First-principles data

DFT (r2SCAN) run on orthorhombic thorium digermanide (ThGe2) (Cmmm) finished: volume = 24 A^3/atom